We ran r2SCAN on K2SBrCl5 (space group I4mm, no. 107) and found that its directionally averaged hole effective mass (harmonic mean) is 1.722 m₀ and its enthalpy of mixing ΔH_mix from the Fm-3m end members K2SCl6 and K2SBr6 is 4.325 meV atom⁻¹. We ran r2SCAN on ordered CsI0.5Br1.5 (space group Cm, no. 8) (remark: doubtful) and found that its directionally averaged hole effective mass (harmonic mean) is 1.250 m₀.